DFT results

Calculations on C16H12Br2F2S2 (P-1) with r2SCAN+rVV10 yield a cell volume per atom of 11.1 Å³/atom.
Calculations on Dy3Fe2Si3 (Cmcm) with DFT-r2SCAN yield a largest sphere-integrated spin magnetic moment (4f moments omitted) of 2.40 Bohr magnetons and a stabilization energy of the best altermagnetic state over the best competing magnetic state of -58 meV per magnetic atom.